First-principles data

Hf₂Zr₂V₃Fe₃W₂ (R3m)
functional: r2SCAN meta-GGA
formation energy per atom: -0.07 eV/atom

NaBaAgSnS₄ (I4̄)
functional: PET-OMat-S (machine-learned potential)
formation energy per atom: -0.98 eV/atom

La₂AgP₂O (C2/m)
functional: HSE06 hybrid DFT
volume per atom: 21.1 A^3/atom

Zr₃Te (P4/mmm), (110) face, 10.5 Å film
functional: HISS
remark: doubtful: it includes the strain energy of another functional's geometry
specific surface energy: 1.48 J/m²

Au₃Ag₈ (C2/m)
functional: EAM (force field)
remark: without LO-TO splitting
maximum zone-center phonon frequency (no LO-TO splitting): 168 cm⁻¹

ScAgH₄Cr₂O₁₀ (P1̄), Nb_{Cr} center, 1 in 6
functional: HSE06 hybrid DFT
calculated HOMO-LUMO gap: 1.633 eV
total magnetization of the cell: 1 Bohr magnetons
max. atomic spin moment ms: 0.528 Bohr magnetons

Pd3Pt3NiSn (Amm2)
functional: SOGGA
remark: doubtful: the average over energy may be far from the value at the Fermi level itself, and can even change the other way
D(E) averaged from about 0.4 eV below to about 0.4 eV above EF: 1.243 states/eV per atom

Sr₂Au₂Sb (P4/mbm)
functional: PET-MAD-S 1.6 (machine-learned potential)
elastic constant C44: 21.66 GPa
frequency of the highest optical mode at Γ in the computed cell: 148.2 cm⁻¹
Poisson's ratio from the Hill-averaged bulk and shear moduli: 0.348
longitudinal wave velocity of the polycrystalline aggregate: 2.853 km/s
transverse wave speed cT in a polycrystalline solid: 1.376 km/s
Debye temperature from elastic constants: 152.1 K

Sc₆NiGa₂ (P6̄2m), neutral Ni_{Sc} center (13-fold site), 27-atom cell, from the pure elements
functional: PET-OMat-S (machine-learned potential)
energy of formation: 0.47 eV

Nb2VMo (Fm-3m), (110) surface, 8.9 Å film
functional: HSE06 hybrid DFT
remark: doubtful: it includes the strain energy of another functional's geometry
specific surface energy: 2.54 J/m²

ScAl₂B₃N₆ (Cm), O_{N} center (site 3 of 6), 8.33% O
functional: GGA-PBEsol
total magnetization of the cell: 0.999 Bohr magnetons
max. atomic spin moment ms: 0.141 Bohr magnetons

La₂CuSi (R3m), neutral V_{Si} center, 32-atom cell
functional: r2SCAN meta-GGA
D(E) averaged from about 0.4 eV below to about 0.4 eV above EF: 0.822 states/eV per atom

Sr₂Cu₃O₅ (Cmmm)
functional: SevenNet-0 (machine-learned potential)
formation energy per atom: -1.52 eV/atom

SrCuGe (P63/mmc), (11-20) surface, 6.2 Å film
functional: PET-OMat-S (machine-learned potential)
specific surface energy: 0.84 J/m²

eitelite Na₂MgC₂O₆, Ga_{C} center, 1 in 8
functional: optB88-vdW
remark: doubtful: it includes the strain energy of another functional's geometry
energy of substitution: 2.82 eV

gadolinium nickelate (GdNiO₃) (R3̄c)
functional: GGA-PBEsol
electron spin polarization in an energy window around EF: -12.48 %
max. atomic spin moment ms: 6.859 Bohr magnetons